rhombohedral BeK₄AsP in R3m by r2SCAN meta-GGA → volume per atom 33.3 Å³ per atom